Computed values

- gallium nitride (GaN), Ir on the Ga site (Ir_Ga), in the q = +2 charge state: PBEsol (partly with r2SCAN force constants) + T-matrix (remark: not checked against measurements; the defect's scattering is probably a little low; a weak resonance can come from the cell's size; from a small supercell, whose images affect the defect strongly) resonant frequency of phonon–defect scattering 2.3 THz
- amorphous InGaZnO₄ with a surface OH concentration of 6.9 per nm², reaction O-GaEt2* + H2O → O-GaEt(OH)* + C2H6 (co-reactant's ligand exchange; following O-H* + GaEt3 → O-GaEt2* + C2H6; the grafted Ga is bonded to two O of the surface), 1.16 nm² surface cell: r2SCAN+rVV10 (remark: one patch of a glass that a learned potential made) interatomic distance of the newly created Ga-O bond in the reaction product 1.92 angstrom
- wurtzite AlN with Sr on 12.5% of the cation sites and Zr on 12.5% of the cation sites, stress-free, one quasi-random Al36Sr6Zr6N48 cell: DFT (LDA) (remark: not checked against measurements) a-axis lattice constant 3.256 angstrom, lattice constant c 5.118 angstrom
- O vacancy with added F near the interface of SiO2 on the polar faces of GaN, 0.7 Å into amorphous SiO₂ from interface 1 (Ga face, (0001), of GaN): HISS (remark: one site in one model; the same calculation in HSE06 missed its lab check) thermodynamic charge transition level ε(+1/0) referenced to the GaN valence band maximum 3.40 eV
- (101)-oriented α-cristobalite SiO₂ with a single-silanol surface concentration of 4.9 × 10¹⁴ cm⁻², C atom (in a molecule with no bond to the surface; bonded to 2 H and 2 C; one of 2 alike) of intact adsorbed BuNH2, θ = 0.61 nm⁻²: HSE06 ΔSCF on r2SCAN+rVV10 geometries (remark: not checked against measurements) core-level C 1s binding-energy shift (relative to C bonded to 2 H and 2 C in gaseous BuNH2, 1.52 and 1.52 Å from its heavy neighbours) -0.36 eV
- Al(CH₂CHCH₂)_ads → Al_ads + CH₂CHCH₂_ads on Al/Ir-terminated IrAl(110): harmonic transition-state theory on rev-vdW-DF2 (remark: this method missed its lab check on barriers) log10 of the forward rate coefficient in s⁻¹ at 200 °C 5.9, log10 of the forward rate coefficient in s⁻¹ at 300 °C 7.1, log10 of the forward rate coefficient in s⁻¹ at 400 °C 8.0, log10 of the reverse reaction rate per site in s⁻¹ at unit coverages and 300 °C 5.4
- e + Ir(OH)₃ → OH + Ir(OH)₂+ + 2e (dissociative ionization, gas phase): r2SCAN-D4//ωB97X-D3(BJ) (remark: not checked against measurements; includes a large, rough spin-orbit shift) thermochemical threshold at 0 K 11.89 eV
- Mo(110) (clean surface), tetraisopropoxohafnium adsorbed, A = 1.54 nm², P = 10 Pa: transition-state theory on rev-vdW-DF2//r2SCAN+rVV10 (remark: this method missed its lab check on desorption) log10 of the equilibrium fractional coverage by the intact molecule at 250 °C, ignoring reactions 0.0
- gaseous IrO2I, name: iododioxoiridium: ωB97X-D3(BJ) ZPE 0.187 eV
- hydroxylated wurtzite ZnO(0001), OH_br density = 5.6 nm⁻² (br = bridging), reaction O-H* + SnI4 → O-SnI3* + HI (first ligand exchange), 1.08 nm² surface cell: transition-state theory on r2SCAN+rVV10 (remark: this method missed its lab check on barriers; the polar slab has an unscreened field) log10 of the rate constant in s⁻¹ from an intermediate at 100 °C -19.0, log10 of the rate constant in s⁻¹ from an intermediate at 200 °C -12.3, log10 of the rate constant in s⁻¹ from an intermediate at 300 °C -8.0, log10 of the rate constant in s⁻¹ from an intermediate at 400 °C -4.9
- the reaction AlH(iPr-amd)* → Al(iPr-amd)* + H* on Co(0001), iPr-amd: N,N'-diisopropylacetamidinate: rev-vdW-DF2 (remark: this method puts whole depositions too far uphill) surface reaction energy ΔE, each adsorbate in its own cell -1.29 eV
- CH(ads) on CoSi₂(110), mixed Co–Si termination, surface cell area 1.21 nm²: r2SCAN+rVV10//rev-vdW-DF2 (remark: not checked against measurements) integral formation energy per adsorbate at 0.8 nm⁻², CH₄(g)/H₂(g) references 0.97 eV, integral formation energy per adsorbate at 2.5 nm⁻², CH₄(g)/H₂(g) references 1.21 eV, integral formation energy per adsorbate at 4.9 nm⁻², CH₄(g)/H₂(g) references 1.28 eV
- InMe3 adsorbed on bare α-Al2O3(0001), molecular adsorbate, areal density 0.73 nm⁻²: r2SCAN+rVV10 (remark: at best metastable, as a reacted form is lower in r2SCAN+rVV10) deformation energy of the substrate 0.33 eV, adsorbate contribution to the deformation energy 0.24 eV, interaction energy between the deformed adsorbate and the deformed surface -1.69 eV, nonlocal dispersion component of E_ads -0.32 eV
- Mo segregated at the Σ5 (310)[001] symmetric tilt grain boundary in fcc Ir, solute replacing Ir at 2.3 Å from the GB plane, coverage of 1 atom per 0.94 nm²: DFT (r2SCAN) (remark: this method missed its lab check) energy of the segregated solute minus that of the solute on a substitutional site in bulk Ir -0.02 eV
- gas-phase ion-pair formation e⁻ + Al(NEt2) → Al⁻ + NEt2⁺ (rearranged) + e⁻: B2GP-PLYP-D3(BJ)//ωB97X-D3(BJ) (remark: not checked against measurements) thermochemical threshold at 0 K 8.47 eV
- yttrium-substituted ZrO₂ in the polar oIII phase (Pca2_1, 12.5 cat.% dopant aggregated on neighboring cation sites, compensated by V_O on 3.12% of the O sublattice), homogeneous switching, Pca2_1 → Pbcm → Pca2_1 with O crossing the cation planes, stress-free Zr₂₈Y₄O₆₂ cell: DFT (PBEsol) (remark: not checked against measurements; the polar phase is strongly distorted) ferroelectric switching barrier 156.9 meV per formula unit, reaction energy of polarization switching, E_final − E_initial, without dopant rearrangement 10.9 meV per formula unit, ferroelectric polarization Ps along c, half of the total reversal 2P_s 73.1 μC/cm2